| Compound | Space group | Case | Functional | Remark | Result |
|---|---|---|---|---|---|
| lead monosulfide | - | two-dimensional (2D) nanosheet | LDA | - | ionization potential 4.55 eV |
| trigonal Sb3In2 (10-11) surface | P-3m1 | slab thickness = 7.1 Å | PBE | - | N(E) within ~0.2 eV of E_F 0.277 states/eV per atom |
| monoclinic Ti2BC | P21/m | - | PBE | doubtful: it includes the strain energy of another functional's geometry | E_f -0.78 eV atom⁻¹ |
| monoclinic Zr2CN (010) surface | C2/m | slab thickness = 8.2 Å | PBE | - | surface formation energy 2.90 J/m² |
| orthorhombic ScNbB2 | Pmn21 | neutral vacancy on the Nb sublattice (V(Nb)), 32-atom supercell, elemental reference states | PBE | - | energy of formation 4.33 eV |
| rhombohedral BiSbTe3 | R3m | - | LDA | - | atomic volume 32.2 Å³ per atom |
| tetragonal GaAl2SbAs2 (100) surface | I-4m2 | slab thickness = 8.4 Å | PBE | - | surface formation energy 0.57 J/m² |
| ZrSnSe4 | C2/m | - | LDA | doubtful: it includes the strain energy of another functional's geometry | E_f -0.78 eV atom⁻¹ |
| trigonal CoNiCu (11-20) surface | P3m1 | slab thickness = 3.8 Å | PBE | - | N(E) within ~0.2 eV of E_F 1.269 states/eV per atom; spin polarisation of the electronic states near the Fermi level -73.50 %; maximum atom-resolved spin moment 1.916 Bohr magnetons |
| trigonal ordered Cd0.75Zn0.25Se0.5Te0.5 (11-20) surface | P3m1 | slab thickness = 11.1 Å | PBE0@PBE | - | electron affinity (EA) 3.64 eV |
| monoclinic ordered In0.2Ga0.4Al0.4As0.4P0.6 | Cm | - | MACE-MPA-0 (machine-learned potential) | - | bulk modulus 79 GPa |
| rock-salt strontium monoselenide (110) surface | Fm-3m | slab thickness = 11.0 Å | r2SCAN | - | surface formation energy 0.83 J/m² |
| tetragonal Zr2Ir (101) surface | I4/mcm | slab thickness = 10.6 Å | r2SCAN | doubtful: it includes the strain energy of another functional's geometry | surface formation energy 1.86 J/m² |
| trigonal Mg4AsBr3Cl2 | P31m | Se-for-Br substitution (Se(Br)), 1 out of 9 | PBEsol | - | net μ_spin per cell 0.998 Bohr magnetons; maximum atom-resolved spin moment 0.241 Bohr magnetons |
| CdZnAl4O8 | Cm | neutral Al vacancy (site 2 of 4), 28-atom cell, from the pure elements | AM05 | doubtful: it includes the strain energy of another functional's geometry | energy of formation 10.60 eV |
| tetragonal Ti4CN3 (110) surface | P4/mmm | slab thickness = 6.4 Å | PBE | - | surface formation energy 1.30 J/m² |
| ordered Ta0.5Nb0.5N | - | (10-10)-oriented slab, ~10 Å thick, outermost N replaced by C | PBEsol | - | N(E) within ~0.2 eV of E_F 0.376 states/eV per atom |
| ReFe3 | P63/mmc | (0001) surface, 4.0 Å film | r2SCAN | doubtful: it includes the strain energy of another functional's geometry | surface formation energy 2.51 J/m² |
| zinc-blende boron monophosphide (110) surface | F-43m | slab thickness = 6.4 Å | r2SCAN+D3(BJ) | - | ionization potential 5.96 eV |
| orthorhombic Ru2Pt (001) surface | Immm | slab thickness = 12.4 Å | LDA | - | WF 4.37 eV |
| hexagonal trisodium phosphide | P63/mmc | Sb-for-P substitution (Sb(P)), 1 out of 6 | PBE | - | lattice constant a 5.034 Å; c-axis length 8.960 Å; average of the 11 shortest interatomic distances from the doping site 3.193 Å; per-atom volume change ΔV/V_0 4.399 % |
| monoclinic magnesium metasilicate | C2/m | Al-for-Si substitution (Al(Si)), with 16.7% aluminum | rev-vdW-DF2 | - | net μ_spin per cell 1 Bohr magnetons; maximum atom-resolved spin moment 0.347 Bohr magnetons |
| Ca2HfZrTe6 | P21/c | - | PBEsol | - | E_f -1.08 eV atom⁻¹ |
| corundum-type dirhodium trioxide | - | neutral H interstitial (H(i)), in the oxygen-rich limit, using a cell of 40 atoms | SevenNet-l3i5+D3(BJ) (machine-learned potential) | - | energy of formation 0.34 eV |